Calculations on LaPtSi2 [Cmcm] with r²SCAN yield a superconducting temperature at other mu star (0.10) of 0.43 K and a superconducting temperature at other mu star (0.16) of 0.00 K.

Calculations on Zr2Zn [I4/mmm] with r²SCAN yield a percent change of axes for 1 percent of volume (a) of 0.31 and a percent change of axes for 1 percent of volume (c) of 0.38.